DFT results

When an O atom (neighbours In at 2.08 Å (which has 4 O), In at 2.10 Å (5 O), In at 2.23 Å (5 O), In at 2.56 Å (6 O)) in a-InGaZnO4 at a low density of 4.75 g/cm³ (quenched structure 1, no defects) is calculated with DFT-r2SCAN (remark: not checked against measurements; a learned potential made the glass), the initial-state O 1s binding energy relative to the average for oxygen in the defect-free film is 0.19 eV.